Simulation summary

crystal & space group & case & theory & remark & result \\
\hline
Fe-Pt-Ni compound Fe2Pt2Ni3 & I4/mmm & (101)-oriented surface, 7.8 Å thick film & BEEF-vdW & - & net magnetization 1.18 μB/atom \\
AlGaS2Se & Cc & - & DFT-r2SCAN & - & GH 22.54 GPa; VRH Young's modulus 54.94 GPa; ΔH_mix relative to Ga2S2Se (I41md) and Al2S2Se (I41md) 2.140 meV per atom; Poisson's ratio from the Hill-averaged bulk and shear moduli 0.219; vL (polycrystal) 4.405 km/s; isotropic aggregate VS 2.643 km/s \\
In3Ga4P7 (indium gallium phosphide) & R3m & - & TASK & - & theoretical max. energy gap near EF 1.683 eV; theoretical ε(lowest unoccupied) − ε(highest occupied) 1.683 eV \\
Sc4CrCuC4 (scandium chromium copper carbide) & Cm & - & MACE-MPA-0 (machine-learned potential) & - & isotropic aggregate VS 3.991 km/s; Debye temperature ΘD from the average sound velocity 555.5 K \\
In2SiO5 & P-1 & neutral Si-site vacancy (V_Si) (site 1 of 2), 32-atom supercell, referenced to the pure elements & DFT-PBEsol & - & E_f 15.24 eV \\
NbRh7 & Fm-3m & neutral Nb vacancy, 32-atom cell & DFT-HSE06 & - & density of states within about 0.4 eV of the Fermi energy 0.750 states/eV per atom \\
KNa2PO3S & Cm & Cl-on-S substitution (Cl_S), 1 of 4 replaced & r2SCAN+D3(BJ)-ATM & - & substitutional energy 0.83 eV \\
Hf2Zr2CoRuSi4 & Cm & - & DFT (LDA) & doubtful: it includes the strain energy of another functional's geometry & E_f -0.94 eV per atom \\
Hf3Ni2Si4 (hafnium nickel silicide) & C2/m & (110)-oriented surface, 10.7 Å thick film & DFT-PBEsol & - & density of states within about 0.2 eV of the Fermi energy 0.379 states/eV per atom \\
KLi2F3 (potassium lithium fluoride) & I4/mmm & - & DFT-r2SCAN & - & cell length a 3.760 Å; cell length c 9.639 Å \\
Ta3Mo2 & I4/mmm & - & DFT-HSE06 & - & theoretical band gap 0.00 eV \\
Y5GeTe4 & I4/m & - & r2SCAN+rVV10 & - & theoretical band gap 0.00 eV \\
Co7Ge3Si & P3m1 & Cu-on-Co substitution (Cu_Co) (next to 6 Co, 2 Ge and 3 Si), 1 of 21 replaced & DFT-r2SCAN & - & maximum spin magnetic moment on a single atom 1.807 μ_B \\
Hf5ZrAl2C2 (hafnium zirconium aluminum carbide) & Amm2 & - & DFT-HSE06 & doubtful: it includes the strain energy of another functional's geometry & ΔH_mix relative to Zr3AlC (Cmcm) and Hf3AlC (Cmcm) -0.217 meV per atom \\
InB3P2As2 & Amm2 & neutral P-on-As antisite (P_As), simulation box of 72 atoms & GAM & - & density of states within about 0.4 eV of the Fermi energy 0.035 states/eV per atom \\
La8As3NS3 & R-3m & - & PET-OMat-S (machine-learned potential) & - & GH 35.79 GPa; VRH Young's modulus 90.27 GPa; stiffness matrix element C11 110.4 GPa; stiffness matrix element C12 32.94 GPa; stiffness matrix element C13 46.49 GPa; stiffness matrix element C33 94.08 GPa \\